Crystal	Space group	Case	Functional	Remark	Result
an O vacancy with added F near the interface of amorphous Hf0.5Zr0.5O2 on amorphous SiO2	-	1.2 Å into the amorphous Hf0.5Zr0.5O2 from interface 1	HSE	one site in one model; a nearby site is lower; a lower state of another sort isn't counted; a lower structure may be missing; not checked against measurements	DFT reaction energy of passivation against F2 molecules, E_F at mid-gap in amorphous Hf0.5Zr0.5O2 (negative values exothermic) -4.51 eV; reaction energy of passivation by HF with release of 1/2 H2, Fermi level at midgap of amorphous Hf0.5Zr0.5O2 (negative = exothermic) -1.61 eV
amorphous InGaZnO4 of low density (4.75 g/cm³)	-	Zn atom (neighbours O at 1.86, 1.93, 2.05 and 2.08 Å; nearest metal In at 2.84 Å; 2.71 Å from the defect) at an O vacancy (charge +2; the missing O was bonded to 2 Ga and 2 Zn; nearest metals Ga at 1.7 Å, Zn at 2.1 Å, Ga at 2.5 Å, Zn at 2.7 Å and Ga at 3.1 Å)	r²SCAN	not checked against measurements; a learned potential made the glass; includes a lasting rearrangement of the glass; without the cell's charged background, about 0.2 eV higher per unit of positive charge; with the core hole its sign may differ	Zn 1s binding energy shift without final-state effects, relative to the Zn average in the defect-free film 0.30 eV; Zn 1s binding energy shift in the initial-state approximation, relative to the same atom without the defect 0.82 eV
Ti2AlC	P63/mmc	Zr migration by the vacancy mechanism, on Al's site, paired with a vacancy of Al	r²SCAN	-	Bader charge of Zr in the lowest-energy configuration 0.16 e; magnetic moment of Zr in the lowest-energy state 0.28 μ_B; defect relaxation volume in the ground state 4.3 Å³; d_min(Zr-Ti) in the lowest-energy configuration 2.90 angstrom; d_min(Zr-Al) in the lowest-energy configuration 3.05 angstrom
α-quartz SiO2	P3221	Hf on Si's site next to Zr on Si's site, charge -1, spin 1/2, about C1 symmetry, nucleus: Zr with 4 O at 1.97 to 2.00 Å, part of the defect and with the most spin	DD-PBE0 on HSE06 geometries	hardly checked against measurements for such a metal; a lower, rearranged state exists; much of the isotropic part may be the PAW potential's error; the isotropic part is numerically unsure by about 3 MHz; the orbital term is left out, and may be large; the isotropic part lacks core polarization	isotropic component of the ⁹¹Zr hyperfine tensor -209 MHz
amorphous Ga2O3	-	O atom (bonded to 3 Ga; 2.92 Å from the defect) at an O vacancy (charge +2; the missing O was bonded to 3 Ga; nearest metals Ga at 1.4 Å, Ga at 2.0 Å, Ga at 2.3 Å, Ga at 2.7 Å and Ga at 3.3 Å)	LAK on r2SCAN geometries	such values missed their lab check; a learned potential made the glass	¹⁷O C_Q 4.85 MHz
aqueous cleavage of the Si-Sb bond of SiH2(OH)-SbH2 (a cluster model of antimony-doped silicon) by water (helped by H3PO4)	-	3 extra explicit H2O, [etchant] = 1 M, direct route, no adduct	LC-ωPBE-D3(BJ)/SMD//B3LYP-D4	this method missed its lab check; the change with temperature is unreliable	per-bond log10 TST rate (rate in s⁻¹) for 1 M etchant at T = 80 °C -0.3; per-bond log10 TST rate (rate in s⁻¹) for 1 M etchant at T = 160 °C 0.2
In-Zn-O in the amorphous phase (In:Zn at. ratio 5:1)	-	O atom (bonded to 3 In and 1 Zn; to 4 In without the defect; 2.79 Å from the defect) at an O vacancy holding one H (charge -1; as H on metal; the missing O was bonded to 4 In; nearest metals In at 1.9 Å, In at 2.0 Å, In at 2.3 Å, In at 2.9 Å and Zn at 3.7 Å)	r²SCAN	not checked against measurements; a learned potential made the glass; it may ionize in a larger cell; metals trap two of the electrons, and in HSE06 such forms are almost never as stable as charge +1; without the cell's charged background, about 0.2 eV higher per unit of positive charge; with the core hole its sign may differ	O 1s binding energy shift without final-state effects, relative to the O average in the defect-free film -0.38 eV; O 1s binding energy shift in the initial-state approximation, relative to the same atom without the defect -0.01 eV
O interstitial in 3:1:2 (In:Ga:Zn) amorphous In-Ga-Zn oxide	-	charge -1, with O bonded to Zn at 1.96 Å, In at 2.15 Å	r²SCAN	a learned potential made the glass; a lower form of another sort isn't counted; the holes would rather be in the valence band	q_Bader of that O -0.81 e